## the reaction Al(CH3)2* + MoF5* → Al(CH3)2F* + MoF4* on Mo(110)
harmonic transition-state theory on r2SCAN+rVV10//rev-vdW-DF2 results
remark: the same calculation in rev-vdW-DF2 missed its lab check on barriers; a pose with a barely broken bond is lower; only an estimate, as no saddle converged
log10 of the backward rate constant in s⁻¹ (300 °C, per site at unit coverages): 4.5